First-principles data

According to PBEsol on HSE06 geometries, the technetium interstitial in diamond cubic silicon (charge -1, spin 1, about Td symmetry, nucleus: Si with 4 Si at 2.35 to 2.36 Å, 8.17 Å from the atom with the most spin, mean of 12 alike) (remark: sensitive to the k-mesh) has a N↑ − N↓ in the atom's Voronoi cell of 0.007 electrons.
At the hybrid DFT (HSE06) level, a vacancy of C next to a vacancy of C in 3C-SiC [F-43m] (3C polytype, charge +1, spin 1/2, about Cs symmetry, nucleus: Si with 4 C at 1.88 to 1.92 Å, 3.1 Å from the atom with the most spin, mean of 2 alike) shows a N↑ − N↓ in the atom's Voronoi cell of 0.005 electrons, a net s-electron spin within the atom's projector augmented-wave sphere of 0.001 electrons, a PAW-sphere p spin population of the atom of 0.002 electrons and an integrated d spin density inside the atomic PAW sphere of 0.001 electrons.